DFT results

When Mo(CO)6 adsorbed on a full inhibitor layer of ethanol (bound by EtOH → C2H5O* + ½ H2; 6.7 per nm²) on bare W(110) (1.48 nm² cell, gas at 10 Pa) is calculated with transition-state theory on rev-vdW-DF2//r²SCAN+rVV10 (remark: not checked against measurements; it binds more strongly between the inhibitors; with estimated vibrations), the log10(θ) at adsorption-desorption equilibrium for the intact molecule, 250 °C, reactions ignored is -10.0.